{"compound": "a-InGaZnO4 at a low density of 5.53 g/cm³", "system": "O atom (bonded to 1 In, 1 Ga and 1 Zn; 3.14 Å from the defect) at an O vacancy holding one H (charge +1; as H on metal; the missing O was bonded to 2 In, 1 Ga and 1 Zn; nearest metals Ga at 1.7 Å, Zn at 2.0 Å, In at 2.6 Å, In at 2.9 Å and Ga at 3.2 Å)", "method": "LAK on r2SCAN geometries", "remark": "such values missed their lab check; a learned potential made the glass", "quadrupole coupling C_Q of ¹⁷O [MHz]": 5.22}